Simulation summary

formula; space group; functional; result
lanarkite-type lead oxymolybdate; -; HSE06; theoretical least direct gap 4.00 eV
pseudobrookite cobalt dititanate; -; PBEsol; bulk modulus 184 GPa
Mg3ZnTe4; P-43m; Meep, on r²SCAN+rVV10 with the gap of HSE06; "wire-grid extinction ratio at 365 nm 3.2 dB; wire-grid transmittance at 365 nm 91 %"
Cs2 Hg3 I8; Cm; r²SCAN, of the electrons alone, at long wavelengths; "birefringence 0.068; refractive index 2.059"